| crystal | symmetry | case | theory | remark | result |
|---|---|---|---|---|---|
| monoclinic ZrO2 | - | C_i center, total spin moment of 0 μB in the 0 charge state and 1 μB in the -1 charge state, with a metastable structure in the 0 charge state | r2SCAN + one-dimensional multiphonon theory with HSE06 coupling | one charge is never the lowest (negative U); such values missed their lab check badly, and real capture can be far faster | direct multiphonon electron capture cross-section at 300 K, charge state 0 1.3e-14 cm² |
| wurtzite GaN | P63mc | V_Ga-Cd_Ga, total magnetic moment 2 μB for q = -2 and 1 μB for q = -3 | r2SCAN + one-dimensional multiphonon theory with HSE06 coupling | the pair isn't bound at some charges; from an extrapolated curve; other routes probably dominate; such values missed their lab check badly, and real capture can be far faster | hole-capture cross section of the -3 charge state at 300 K, direct multiphonon process 1.3e-22 cm² |
| 3C-SiC | F-43m | Mn_Si center, total magnetic moment 2 μB for q = +1 and 3 μB for q = 0 | DD-r2SCAN + one-dimensional multiphonon theory with HSE06 coupling | from an extrapolated curve; other routes probably dominate; such values missed their lab check badly, and real capture can be far faster | direct multiphonon electron capture cross-section at 300 K, charge state +1 3.1e-18 cm² |
| zinc-blende GaP | - | P_i center, total spin moment of 0 μB in the +1 charge state and 1 μB in the 0 charge state, with a metastable structure in the +1 charge state | HISS + one-dimensional multiphonon theory with HSE06 coupling | such values missed their lab check badly, and real capture can be far faster | hole-capture cross section of the 0 charge state at 300 K, direct multiphonon process 9.5e-17 cm² |
| wurtzite AlN | P63mc | V_N-Hf_Al, total magnetic moment 1 μB for q = -1 and 0 μB for q = -2 | HISS + one-dimensional multiphonon theory with HSE06 coupling | other routes probably dominate; such values missed their lab check badly, and real capture can be far faster | direct multiphonon electron capture cross-section at 300 K, charge state -1 7.2e-22 cm² |
| Si-I | - | Se_Si-B_Si, total magnetic moment 0 μB for q = +1 and 1 μB for q = 0 | HSE06 + one-dimensional multiphonon theory | from an extrapolated curve; other routes probably dominate; such values missed their lab check badly, and real capture can be far faster | direct multiphonon electron capture cross-section at 300 K, charge state +1 9.5e-17 cm²; direct multiphonon electron capture cross-section at 150 K, charge state +1 5.2e-17 cm²; direct multiphonon electron capture cross-section at 450 K, charge state +1 2e-16 cm²; electron capture coefficient Cn at 300 K by direct multiphonon capture, initial charge state +1 2e-09 cm³/s; Ea of the electron capture cross section around 300 K, defect initially in charge state +1 0.04 eV |
| ZrHfO4 | Pc | La_Hf center, total magnetic moment 2 μB for q = +1 and 1 μB for q = 0 | HSE06 + one-dimensional multiphonon theory | the same atoms are lower as another defect; the host also self-traps holes; from an extrapolated curve; near or past the s-wave limit, so it only shows fast capture; such values missed their lab check badly, and real capture can be far faster | hole-capture cross section of the 0 charge state at 300 K, direct multiphonon process 6.2e-15 cm²; hole-capture cross section of the 0 charge state at 450 K, direct multiphonon process 6.7e-15 cm²; direct multiphonon rate coefficient for hole capture at T = 300 K into the defect with initial charge q = 0 4.6e-08 cm³/s; Ea of the hole-capture cross-section σp(T) around 300 K (initial charge state q = 0) 0.01 eV |
| tetragonal TiSrO3 | I4/mcm | Tc_Ti center, total magnetic moment 0 μB for q = +3 and 1 μB for q = +2 | HSE06 + one-dimensional multiphonon theory | the carrier changes its orbital on the way; depends on the cell's size; may include a distortion of the host itself; from an extrapolated curve; other routes probably dominate; such values missed their lab check badly, and real capture can be far faster | direct multiphonon electron capture cross-section at 300 K, charge state +3 1.6e-19 cm²; direct multiphonon electron capture cross-section at 150 K, charge state +3 7.9e-20 cm²; direct multiphonon electron capture cross-section at 450 K, charge state +3 4.7e-19 cm²; electron capture coefficient Cn at 300 K by direct multiphonon capture, initial charge state +3 1.8e-12 cm³/s; Ea of the electron capture cross section around 300 K, defect initially in charge state +3 0.05 eV |